An O atom (bonded to 3 In and 1 Zn; 3.07 Å from the defect) at interstitial H (charge -1; as a hydroxyl; nearest metals In at 2.6 Å, Ga at 2.7 Å, In at 2.7 Å, In at 3.1 Å and Zn at 3.2 Å) in amorphous In-Ga-Zn oxide (In:Ga:Zn = 10:1:1) was studied in r2SCAN (remark: not checked against measurements; a learned potential made the glass; metals trap two of the electrons, and in HSE06 such forms are almost never as stable as charge +1; includes a lasting rearrangement of the glass; without the cell's charged background, about 0.2 eV higher per unit of positive charge; with the core hole its sign may differ), where its O 1s BE shift (initial state only) vs. mean O BE of the defect-free film equals 0.38 eV and its initial-state oxygen 1s core-electron binding energy minus that of the same atom without the defect equals -0.15 eV.

An O atom (neighbours Ga at 1.83 Å (which has 4 O), Ga at 1.87 Å (4 O), In at 2.32 Å (6 O)) in amorphous In-Ga-Zn oxide (In:Ga:Zn = 2:2:1) (defect-free, quenched sample 1) was studied in r2SCAN (remark: not checked against measurements; a learned potential made the glass), where its O 1s BE shift (initial state only) vs. mean O BE of the defect-free film equals -0.14 eV.

An O atom (bonded to 2 In and 2 Zn; 3.87 Å from the defect) at an O vacancy holding one H (charge -1; as H on metal; the missing O was bonded to 1 In and 3 Zn; nearest metals Zn at 2.0 Å, Zn at 2.1 Å, Zn at 2.4 Å, In at 2.5 Å and Zn at 3.1 Å) in amorphous indium-zinc oxide (1:3 In:Zn) was studied in r2SCAN (remark: not checked against measurements; a learned potential made the glass; it may ionize in a larger cell; metals trap two of the electrons, and in HSE06 such forms are almost never as stable as charge +1; includes a lasting rearrangement of the glass; without the cell's charged background, about 0.2 eV higher per unit of positive charge; with the core hole its sign may differ), where its O 1s BE shift (initial state only) vs. mean O BE of the defect-free film equals 0.30 eV and its initial-state oxygen 1s core-electron binding energy minus that of the same atom without the defect equals 0.17 eV.

An O atom (bonded to 1 In and 3 Zn; 3.59 Å from the defect) at an O vacancy holding two H (charge +2; as one H on metal and a hydroxyl; the missing O was bonded to 2 In and 2 Zn; nearest metals Zn at 2.0 Å, In at 2.1 Å, In at 2.6 Å, Zn at 3.0 Å and Zn at 3.0 Å) in amorphous indium-zinc oxide (1:2 In:Zn) was studied in r2SCAN (remark: not checked against measurements; a learned potential made the glass; without the cell's charged background, about 0.2 eV higher per unit of positive charge; with the core hole its sign may differ), where its O 1s BE shift (initial state only) vs. mean O BE of the defect-free film equals 0.59 eV and its initial-state oxygen 1s core-electron binding energy minus that of the same atom without the defect equals -0.09 eV.

An O atom (bonded to 2 In and 2 Ga; 3.37 Å from the defect) at interstitial H (charge +1; as a hydroxyl; nearest metals Ga at 2.4 Å, In at 2.6 Å, In at 2.9 Å, In at 2.9 Å and In at 3.1 Å) in In-Ga-Zn oxide (amorphous, 3:2:1 metal atomic ratio) was studied in r2SCAN (remark: not checked against measurements; a learned potential made the glass; includes a lasting rearrangement of the glass; without the cell's charged background, about 0.2 eV higher per unit of positive charge; with the core hole its sign may differ), where its O 1s BE shift (initial state only) vs. mean O BE of the defect-free film equals 0.56 eV and its initial-state oxygen 1s core-electron binding energy minus that of the same atom without the defect equals 0.09 eV.

An O atom (bonded to 2 In and 1 Zn; 3.15 Å from the defect) at interstitial H (charge +1; as a hydroxyl; nearest metals Zn at 2.2 Å, Zn at 2.4 Å, Zn at 2.7 Å, In at 2.7 Å and In at 2.9 Å) in a-InGaZnO4 was studied in r2SCAN (remark: not checked against measurements; a learned potential made the glass; without the cell's charged background, about 0.2 eV higher per unit of positive charge; with the core hole its sign may differ), where its O 1s BE shift (initial state only) vs. mean O BE of the defect-free film equals -0.50 eV and its initial-state oxygen 1s core-electron binding energy minus that of the same atom without the defect equals 0.07 eV.

Within r2SCAN, an O atom (bonded to 3 In; to 3 In and 1 Ga without the defect; 3.97 Å from the defect) at interstitial H (charge -1; as H on metal; nearest metals In at 1.9 Å, Ga at 2.4 Å, In at 2.6 Å, Ga at 2.9 Å and In at 3.0 Å) in amorphous indium-gallium oxide (2:1 In:Ga) (remark: not checked against measurements; a learned potential made the glass; usually not the lowest form at this charge; without the cell's charged background, about 0.2 eV higher per unit of positive charge; with the core hole its sign may differ) is found to have an O 1s BE shift (initial state only) vs. mean O BE of the defect-free film of -0.16 eV and an initial-state oxygen 1s core-electron binding energy minus that of the same atom without the defect of -0.26 eV.

Within r2SCAN, an O atom (bonded to 3 Ga; 2.65 Å from the defect) at interstitial H (charge -1; as H on metal; nearest metals Ga at 1.5 Å, Ga at 2.2 Å, Ga at 2.8 Å, Ga at 3.1 Å and Ga at 3.7 Å) in amorphous indium-gallium oxide (1:2 In:Ga) (remark: not checked against measurements; a learned potential made the glass; usually not the lowest form at this charge; includes a lasting rearrangement of the glass; without the cell's charged background, about 0.2 eV higher per unit of positive charge; with the core hole its sign may differ) is found to have an O 1s BE shift (initial state only) vs. mean O BE of the defect-free film of -0.24 eV and an initial-state oxygen 1s core-electron binding energy minus that of the same atom without the defect of 0.00 eV.

Within r2SCAN, an O atom (bonded to 3 In; 1.69 Å from the defect) at interstitial H (charge +1; as a hydroxyl; nearest metals In at 2.6 Å, In at 2.6 Å, In at 2.8 Å, In at 2.9 Å and In at 3.1 Å) in amorphous In-Ga-Zn oxide (In:Ga:Zn = 3:1:1) (remark: not checked against measurements; a learned potential made the glass; without the cell's charged background, about 0.2 eV higher per unit of positive charge; with the core hole its sign may differ) is found to have an O 1s BE shift (initial state only) vs. mean O BE of the defect-free film of 0.10 eV and an initial-state oxygen 1s core-electron binding energy minus that of the same atom without the defect of 0.38 eV.

Within r2SCAN, an O atom (bonded to 2 In, 1 Ga and 1 Zn; 3.70 Å from the defect) at interstitial H (charge -1; as a hydroxyl; nearest metals Zn at 2.5 Å, In at 2.6 Å, Zn at 2.6 Å, Zn at 2.9 Å and Zn at 3.0 Å) in In-Ga-Zn oxide (amorphous, 1:1:2 metal atomic ratio) (remark: not checked against measurements; a learned potential made the glass; it may ionize in a larger cell; metals trap two of the electrons, and in HSE06 such forms are almost never as stable as charge +1; includes a lasting rearrangement of the glass; without the cell's charged background, about 0.2 eV higher per unit of positive charge; with the core hole its sign may differ) is found to have an O 1s BE shift (initial state only) vs. mean O BE of the defect-free film of 0.01 eV and an initial-state oxygen 1s core-electron binding energy minus that of the same atom without the defect of 0.04 eV.

Within r2SCAN, an O atom (bonded to 2 In and 2 Zn; 3.94 Å from the defect) at interstitial H (charge +1; as a hydroxyl; nearest metals Zn at 2.2 Å, Ga at 2.4 Å, In at 2.5 Å, In at 2.8 Å and In at 2.9 Å) in amorphous In-Ga-Zn oxide (In:Ga:Zn = 5:1:3) (remark: not checked against measurements; a learned potential made the glass; without the cell's charged background, about 0.2 eV higher per unit of positive charge; with the core hole its sign may differ) is found to have an O 1s BE shift (initial state only) vs. mean O BE of the defect-free film of 0.14 eV and an initial-state oxygen 1s core-electron binding energy minus that of the same atom without the defect of 0.07 eV.

Within r2SCAN, an O atom (bonded to 2 Ga and 1 Zn; 3.07 Å from the defect) at interstitial H (charge -1; as H on metal; nearest metals Zn at 1.7 Å, In at 1.9 Å, Zn at 2.8 Å, Zn at 2.9 Å and Zn at 3.2 Å) in In-Ga-Zn oxide (amorphous, 1:3:6 metal atomic ratio) (remark: not checked against measurements; a learned potential made the glass; usually not the lowest form at this charge; without the cell's charged background, about 0.2 eV higher per unit of positive charge; with the core hole its sign may differ) is found to have an O 1s BE shift (initial state only) vs. mean O BE of the defect-free film of 0.27 eV and an initial-state oxygen 1s core-electron binding energy minus that of the same atom without the defect of -0.26 eV.

Within r2SCAN, an O atom (bonded to 3 Ga; 3.01 Å from the defect) at interstitial H (charge -1; as H on metal; nearest metals In at 1.8 Å, In at 2.6 Å, In at 3.2 Å, In at 3.4 Å and Ga at 3.4 Å) in In-Ga-Zn oxide (amorphous, 1:2:1 metal atomic ratio) (remark: not checked against measurements; a learned potential made the glass; usually not the lowest form at this charge; without the cell's charged background, about 0.2 eV higher per unit of positive charge; with the core hole its sign may differ) is found to have an O 1s BE shift (initial state only) vs. mean O BE of the defect-free film of 0.78 eV and an initial-state oxygen 1s core-electron binding energy minus that of the same atom without the defect of -0.04 eV.

An O atom (bonded to 2 In and 1 Ga; to 2 In and 2 Ga without the defect; 2.73 Å from the defect) at interstitial H (charge -1; as a hydroxyl; nearest metals Ga at 2.4 Å, Ga at 2.4 Å, In at 2.5 Å, In at 2.6 Å and Ga at 3.0 Å) in amorphous indium-gallium oxide (1:5 In:Ga) was studied in r2SCAN (remark: not checked against measurements; a learned potential made the glass; metals trap two of the electrons, and in HSE06 such forms are almost never as stable as charge +1; without the cell's charged background, about 0.2 eV higher per unit of positive charge; with the core hole its sign may differ), where its O 1s BE shift (initial state only) vs. mean O BE of the defect-free film equals -0.38 eV and its initial-state oxygen 1s core-electron binding energy minus that of the same atom without the defect equals 0.05 eV.

Within r2SCAN, an O atom (bonded to 2 In, 1 Ga and 1 Zn; 3.48 Å from the defect) at interstitial H (charge +1; as a hydroxyl; nearest metals Ga at 2.3 Å, Zn at 2.4 Å, Ga at 2.8 Å, In at 3.1 Å and Zn at 3.2 Å) in In-Ga-Zn oxide (amorphous, 4:2:3 metal atomic ratio) (remark: not checked against measurements; a learned potential made the glass; without the cell's charged background, about 0.2 eV higher per unit of positive charge; with the core hole its sign may differ) is found to have an O 1s BE shift (initial state only) vs. mean O BE of the defect-free film of 0.29 eV and an initial-state oxygen 1s core-electron binding energy minus that of the same atom without the defect of 0.04 eV.

Within r2SCAN, an O atom (bonded to 3 Ga; 3.25 Å from the defect) at an O vacancy (charge 0; the missing O was bonded to 3 Ga; nearest metals Ga at 1.7 Å, Ga at 1.9 Å, Ga at 3.1 Å, Ga at 3.2 Å and Ga at 3.7 Å) in amorphous Ga2O3 (remark: not checked against measurements; a learned potential made the glass; includes a lasting rearrangement of the glass; with the core hole its sign may differ) is found to have an O 1s BE shift (initial state only) vs. mean O BE of the defect-free film of 0.19 eV and an initial-state oxygen 1s core-electron binding energy minus that of the same atom without the defect of -0.02 eV.

An O atom (bonded to 3 In and 1 Zn; 3.08 Å from the defect) at an O vacancy (charge 0; the missing O was bonded to 1 In and 3 Zn; nearest metals In at 1.5 Å, Zn at 1.7 Å, Zn at 2.4 Å, Zn at 2.4 Å and In at 3.4 Å) in amorphous indium-zinc oxide (1:1 In:Zn) was studied in r2SCAN (remark: not checked against measurements; a learned potential made the glass; with the core hole its sign may differ), where its O 1s BE shift (initial state only) vs. mean O BE of the defect-free film equals 0.43 eV and its initial-state oxygen 1s core-electron binding energy minus that of the same atom without the defect equals 0.07 eV.

An O atom (bonded to 2 Ga and 1 Zn; 2.87 Å from the defect) at interstitial H (charge -1; as a hydroxyl; nearest metals Ga at 2.4 Å, Zn at 2.5 Å, Zn at 2.5 Å, Zn at 2.7 Å and Ga at 2.7 Å) in In-Ga-Zn oxide (amorphous, 1:3:2 metal atomic ratio) was studied in r2SCAN (remark: not checked against measurements; a learned potential made the glass; metals trap two of the electrons, and in HSE06 such forms are almost never as stable as charge +1; includes a lasting rearrangement of the glass; without the cell's charged background, about 0.2 eV higher per unit of positive charge; with the core hole its sign may differ), where its O 1s BE shift (initial state only) vs. mean O BE of the defect-free film equals 0.04 eV and its initial-state oxygen 1s core-electron binding energy minus that of the same atom without the defect equals -0.01 eV.

An O atom (bonded to 2 In and 1 Ga; 3.22 Å from the defect) at an O vacancy (charge 0; the missing O was bonded to 2 In and 1 Ga; nearest metals In at 1.6 Å, In at 1.8 Å, Ga at 2.2 Å, Ga at 3.6 Å and Ga at 3.7 Å) in amorphous indium-gallium oxide (1:1 In:Ga) was studied in r2SCAN (remark: not checked against measurements; a learned potential made the glass; with the core hole its sign may differ), where its O 1s BE shift (initial state only) vs. mean O BE of the defect-free film equals -0.16 eV and its initial-state oxygen 1s core-electron binding energy minus that of the same atom without the defect equals -0.17 eV.

Within r2SCAN, an O atom (bonded to 2 Ga and 1 Zn; 2.80 Å from the defect) at interstitial H (charge +1; as a hydroxyl; nearest metals Ga at 2.5 Å, Ga at 2.5 Å, Zn at 2.6 Å, Zn at 2.9 Å and Ga at 3.1 Å) in amorphous gallium-zinc oxide (5:1 Ga:Zn) (remark: not checked against measurements; a learned potential made the glass; without the cell's charged background, about 0.2 eV higher per unit of positive charge; with the core hole its sign may differ) is found to have an O 1s BE shift (initial state only) vs. mean O BE of the defect-free film of 0.05 eV and an initial-state oxygen 1s core-electron binding energy minus that of the same atom without the defect of 0.21 eV.

An O atom (bonded to 1 Ga and 3 Zn; 3.91 Å from the defect) at interstitial H (charge +1; as a hydroxyl; nearest metals Zn at 2.3 Å, Zn at 2.5 Å, Zn at 2.5 Å, In at 2.6 Å and Ga at 2.7 Å) in In-Ga-Zn oxide (amorphous, 1:1:4 metal atomic ratio) was studied in r2SCAN (remark: not checked against measurements; a learned potential made the glass; without the cell's charged background, about 0.2 eV higher per unit of positive charge; with the core hole its sign may differ), where its O 1s BE shift (initial state only) vs. mean O BE of the defect-free film equals 0.63 eV and its initial-state oxygen 1s core-electron binding energy minus that of the same atom without the defect equals -0.17 eV.

An O atom (neighbours Zn at 1.90 Å (which has 4 O), Zn at 2.05 Å (4 O), In at 2.14 Å (6 O); 2.98 Å from the defect) at an O vacancy (charge +2; the missing O was bonded to 1 In, 1 Ga and 1 Zn; nearest metals Zn at 2.3 Å, Ga at 2.7 Å, In at 3.0 Å, In at 3.1 Å and Ga at 3.4 Å) in In-Ga-Zn oxide (amorphous, 2:1:2 metal atomic ratio) was studied in r2SCAN (remark: not checked against measurements; a learned potential made the glass; without the cell's charged background, about 0.2 eV higher per unit of positive charge; with the core hole its sign may differ), where its O 1s BE shift (initial state only) vs. mean O BE of the defect-free film equals -0.43 eV and its initial-state oxygen 1s core-electron binding energy minus that of the same atom without the defect equals -0.47 eV.

Within r2SCAN, an O atom (neighbours In at 2.06 Å (which has 5 O), In at 2.26 Å (6 O), In at 2.33 Å (6 O), In at 2.37 Å (6 O)) in a-In2O3 (melt-quench model no. 3, without defects) (remark: not checked against measurements; a learned potential made the glass) is found to have an O 1s BE shift (initial state only) vs. mean O BE of the defect-free film of 0.09 eV.

An O atom (bonded to 4 In; 3.29 Å from the defect) at an O vacancy holding one H (charge +1; as H on metal; the missing O was bonded to 1 In and 2 Zn; nearest metals In at 1.8 Å, Zn at 2.1 Å, Zn at 2.7 Å, In at 3.6 Å and In at 3.6 Å) in amorphous indium-zinc oxide (5:1 In:Zn) was studied in r2SCAN (remark: not checked against measurements; a learned potential made the glass; without the cell's charged background, about 0.2 eV higher per unit of positive charge; with the core hole its sign may differ), where its O 1s BE shift (initial state only) vs. mean O BE of the defect-free film equals 0.34 eV and its initial-state oxygen 1s core-electron binding energy minus that of the same atom without the defect equals -0.03 eV.